formula	system	method	remark	Bader charge of Ru [e]	net spin moment [μB]
an extra Ru atom in amorphous Y2O3	charge +3, mean over cells' lowest sites	r2SCAN meta-GGA	a learned potential made the glass	1.33	3